First-principles data

formula  case  theory  remark  result
the reaction RhF6* → RhF5* + F* on Rh(111) precovered with 7.9 CO per nm²  1.01 nm² cell  rev-vdW-DF2  this method missed its lab check on clean surfaces' barriers  intrinsic activation energy of the surface step, from the adsorbed reactant 0.74 eV
the reaction Hacac* → acac* + H* on Ir(100)  Hacac: acetylacetone (enol), acac: acetylacetonate  RPBE//rev-vdW-DF2  -  intrinsic activation energy of the surface step, from the adsorbed reactant 0.84 eV; saddle-point energy with respect to the gaseous reactant 0.47 eV
reaction Ti(CH3)Cp2* → Ti(CH3)(Cp)* + (Cp)* on Si/Ti-terminated Ti5Si3(0001)  -  optB88-vdW//rev-vdW-DF2  the same calculation in rev-vdW-DF2 missed its lab check; the program warned about an electronic state; an adsorbate's ring lies on the surface, and has nearly left its metal; an earlier saddle may be higher  intrinsic activation energy of the surface step, from the adsorbed reactant 0.66 eV
splitting of surface-bound SiH$_{2}$I$_{2}$ into adsorbed SiHI$_{2}$ and one hydrogen adatom on the silicon-terminated (111) face of CoSi$_{2}$ precovered with 9.0 chlorine atoms per square nanometer  1.12 nm² surface supercell  rev-vdW-DF2  this method missed its lab check on clean surfaces' barriers; the surface itself rearranges; the layer rearranges into a higher form than its reference, and a lower one may exist; may include a further rebuilding of the surface  intrinsic activation energy of the surface step, from the adsorbed reactant 2.11 eV; transition-state energy relative to the separately adsorbed products 1.00 eV; saddle-point energy with respect to the gaseous reactant 1.73 eV
the reaction BHN(C(CH3)(NCH3))(CH3)* → BN(C(CH3)(NCH3))(CH3)* + H* on Ru(10-11)  -  optB88-vdW//rev-vdW-DF2  the same calculation in rev-vdW-DF2 missed its lab check  intrinsic activation energy of the surface step, from the adsorbed reactant 0.11 eV
the reaction Sc(Me-amd)Cp2* → Sc(CH3NC(CH3)NCH2)Cp2* + H* on Al/Sc-terminated Al3Sc(111) precovered with 2.5 CH3CH(CH2)CH3 per nm²  2.03 nm² cell, Me-amd: N,N'-dimethylacetamidinate  rev-vdW-DF2  this method missed its lab check on clean surfaces' barriers  intrinsic activation energy of the surface step, from the adsorbed reactant 1.38 eV; transition-state energy relative to that on the clean surface, both referenced to the gas phase 0.00 eV
reaction Al(CH3CH(CH2)CH3)(Me-amd)* → Al(CH3CH(CH2)CH3)* + Me-amd* on Al/Cu-terminated η2-CuAl(001) (axes b < c < a)  Me-amd: N,N'-dimethylacetamidinate  r2SCAN+rVV10//rev-vdW-DF2  the same calculation in rev-vdW-DF2 missed its lab check; a much lower path may exist  intrinsic activation energy of the surface step, from the adsorbed reactant 1.16 eV
decomposition of surface-bound N$_{2}$H$_{4}$ to surface-bound NH$_{2}$NH and H on Mo(321) with 6.3 coadsorbed Br atoms per nm²  1.11 nm² surface supercell  r2SCAN+rVV10//rev-vdW-DF2  the same calculation in rev-vdW-DF2 missed its lab check on clean surfaces' barriers; the barrier may be too high, as the path starts above the reactants' lowest state  intrinsic activation energy of the surface step, from the adsorbed reactant 0.70 eV; transition-state energy relative to the separately adsorbed products 1.63 eV; transition-state energy relative to that on the clean surface, both referenced to the gas phase 0.42 eV
reaction AlCpI* → AlI* + (Cp)* on Al-terminated NiAl(100)  -  r2SCAN+rVV10//rev-vdW-DF2  the same calculation in rev-vdW-DF2 missed its lab check; an adsorbate's ring lies on the surface, and has nearly left its metal; the barrier may be far too high, as the path may not begin at the reactant's lowest pose; further bonds break past the saddle  intrinsic activation energy of the surface step, from the adsorbed reactant 0.65 eV
reaction Zr(CH3O)(MeCp)(CH3)* → Zr(MeCp)(CH3)* + CH3O* on Al-terminated D023-ZrAl3(110)  -  optB88-vdW//rev-vdW-DF2  the same calculation in rev-vdW-DF2 missed its lab check  intrinsic activation energy of the surface step, from the adsorbed reactant 0.76 eV
reaction MoCp2* → Mo(Cp)* + (Cp)* on Mo/Si-terminated tetragonal MoSi2(110)  -  r2SCAN+rVV10//rev-vdW-DF2  the same calculation in rev-vdW-DF2 missed its lab check  intrinsic activation energy of the surface step, from the adsorbed reactant 0.72 eV
Ta(N(CH$_{3}$)$_{2}$)5(NH$_{3}$)* → Ta(N(CH$_{3}$)$_{2}$)4(NH$_{3}$)* + N(CH$_{3}$)$_{2}$* on N-terminated ε-TaN(10-11)  -  r2SCAN+rVV10//rev-vdW-DF2  the same calculation in rev-vdW-DF2 missed its lab check  intrinsic activation energy of the surface step, from the adsorbed reactant 0.02 eV
reaction Al(CH3)(Cp)* → Al(Cp)* + CH3* on Al/Ru-terminated RuAl(110)  -  RPBE//rev-vdW-DF2  an adsorbate's ring lies on the surface, and has nearly left its metal  intrinsic activation energy of the surface step, from the adsorbed reactant 0.75 eV
bond scission of adsorbed Al(C2H5)Cl2 that gives AlCl2* and C2H5* on the Al-terminated (10-11) surface of Ni2Al3  -  r2SCAN+rVV10//rev-vdW-DF2  the same calculation in rev-vdW-DF2 missed its lab check  intrinsic activation energy of the surface step, from the adsorbed reactant 0.83 eV; saddle-point energy with respect to the gaseous reactant -1.68 eV
the reaction SiH3N(CH3)2* → N(CH3)2* + SiH3* on Si-terminated MnP-type RhSi(011) (axes b < a < c) precovered with 7.6 Cl per nm²  1.58 nm² cell  optB88-vdW//rev-vdW-DF2  the same calculation in rev-vdW-DF2 missed its lab check on clean surfaces' barriers; the layer rearranges into a higher form than its reference, and a lower one may exist  intrinsic activation energy of the surface step, from the adsorbed reactant 0.52 eV
surface dissociation step C$_{2}$H$_{4}$* + * → CH$_{2}$CH* + H* on Hf/N-terminated HfN(100)  -  optB88-vdW//rev-vdW-DF2  the same calculation in rev-vdW-DF2 missed its lab check  intrinsic activation energy of the surface step, from the adsorbed reactant 0.98 eV; saddle-point energy with respect to the gaseous reactant -0.16 eV